DFT results

| Crystal | Space group | Case | Method | Remark | Aluminum-27 A-tensor principal value closest to zero [MHz] | Intermediate-magnitude principal component of A(²⁷Al) [MHz] | Principal ²⁷Al hyperfine coupling of largest magnitude [MHz] |
|---|---|---|---|---|---|---|---|
| α-Al2O3 | R-3c | Ta on Al's site, charge 0, spin 1, about C3 symmetry, nucleus: Al with 6 O at 1.84 to 1.98 Å, 3.57 Å from the atom with the most spin, mean of 3 alike | HSE | the isotropic part lacks core polarization | 9.56 | 9.67 | 11.8 |
| wurtzite AlN | - | Ti–H complex (Ti_Al–H_i), charge -1, spin 1/2, about Cs symmetry, nucleus: Al with 4 N at 1.85 to 1.91 Å, 3.25 Å from the atom with the most spin, mean of 2 alike | HSE | the isotropic part lacks core polarization | 2.05 | 2.80 | 4.09 |
| tetragonal GeO2 | - | Al–Ga complex (Al_Ge–Ga_Ge), charge -1, spin 1/2, about Cs symmetry, nucleus: Al with 6 O at 1.84 to 1.98 Å, part of the defect, 1.98 Å from the atom with the most spin | HSE | the isotropic part lacks core polarization | -11.8 | -14.7 | -14.9 |